Calculated properties

[r2SCAN] amorphous InGaZnO4, In atom (bonded to 6 O at 2.10 to 2.39 Å), defect-free, quenched sample 2 (remark: such values missed their lab check, which had only other elements; a learned potential made the glass): ¹¹⁵In C_Q = -159 MHz, electric-field-gradient (EFG) asymmetry η = 0.89